Calculated properties

the cubic germanium(110)/hexagonal silver cobalt oxide (10-10) heterojunction was studied in r2SCAN+rVV10 with HSE06 band edges, where its VBO (Ge relative to AgCoO2) equals 1.76 eV and its CBO (Ge relative to AgCoO2) equals -0.363 eV.